Computed values

Q: What does scalar-relativistic ωB97M-V give for the osmium–bismuth neutral-atom pair in isolation (lowest electronic state found, relative to the separate atoms) (remark: not checked against measurements; lacks spin-orbit coupling, which matters here)?
A: The V(r = 2 Å) is 1.992 eV, the V(r = 2.2 Å) is -0.853 eV and the V(r = 2.4 Å) is -1.656 eV.